First-principles data

## KCu2TiCl8 (P-1)
HSE06 results
calculated band gap: 0.81 eV

## Sr2AgGa (P4/mmm)
r2SCAN results
mean Bader basin volume (Sr): 21.3 Å³
mean Bader basin volume (Ag): 37.5 Å³
mean Bader basin volume (Ga): 37.8 Å³

## orthorhombic URe2
r2SCAN results
mean Bader charge (U): 1.19 e
mean Bader charge (Re): -0.59 e

## URh3B (Pm-3m)
r2SCAN results
sizes of spin moments (with spin-orbit coupling, U): 1.92 μB
net spin moment (with spin-orbit coupling): 2.01 μB per formula unit

## YSc2Fe (P2_1/m)
r2SCAN results
formation energy: 0.08 eV per atom

## Li5SiN3 (C2/c)
r2SCAN shifted to the HSE06 gap results
onset of direct absorption at 1 per μm: 4.17 eV
calculated onset above band gap: 0.54 eV
onset of direct absorption at 10 per μm: 5.11 eV
direct absorption at 589 nm: 0.00 per μm
efficiency of an ideal solar cell 0.5 μm thick by direct absorption: 0.1 %

## PrPd2Ge (Pnma)
r2SCAN results
electrons per atom (filled shells, Pr 5d): 2.1
band centre from the Fermi level (filled shells, Pr 5d): -2.75 eV
electrons per atom (filled shells, Pd 4d): 9.3
band centre from the Fermi level (filled shells, Pd 4d): -3.41 eV
electrons per atom (filled shells, Ge 4s): 1.4
band centre from the Fermi level (filled shells, Ge 4s): -9.24 eV

## CaYBiSe4 (P2/m)
r2SCAN results
r2SCAN gap without the coupling: 1.31 eV

## TaNb2B6 (P6/mmm)
r2SCAN results
unscreened plasma energy of free electrons: 8.55 eV
least unscreened plasma energy over polarisations: 8.44 eV
lowest plasmon: 23.46 eV
plasmonic quality −ε1/ε2 at 633 nm: 0.71
sunlight absorbed by an opaque piece: 24 %
daylight through a 10 nm film: 22 %

## CaSn(CO3)2 (R-3)
r2SCAN results
elastic constant (C11): 137 GPa
elastic constant (C12): 66.1 GPa
elastic constant (C13): 62.0 GPa
elastic constant (C33): 76.4 GPa
elastic constant (C44): 27.8 GPa
elastic constant (C14): 16.7 GPa

## Ba2GeBi5 (I4mm)
r2SCAN+rVV10 results
states at the Fermi level: 0.65 per eV per atom

## MgPt3(SO4)6 (R3)
r2SCAN results
calculated least direct gap: 1.10 eV
calculated band gap with spin-orbit coupling: 0.87 eV

## Ti4Co3Ni (R-3m)
r2SCAN results
log moment slope with log volume: 1.82
hydrostatic bulk modulus: 159 GPa

## LaIr2P (Cmcm)
r2SCAN results
shear modulus: 78.9 GPa
Young's modulus: 206 GPa
Poisson ratio: 0.31
density: 12.5 g/cm³
hydrostatic bulk modulus: 180 GPa
universal anisotropy index: 0.27

## BiXeF9 (P-1)
r2SCAN+rVV10 results
elastic constant (C45): -2.4 GPa
elastic constant (C46): -0.3 GPa
elastic constant (C56): -1.6 GPa

## C6H10Cl2N2 (C2/c)
r2SCAN with spin–orbit coupling results
valence spin splitting: 0.00 meV
valence spin splitting coefficient α: 0.00 eV Å
conduction spin splitting: 0.00 meV
conduction spin splitting coefficient α: 0.00 eV Å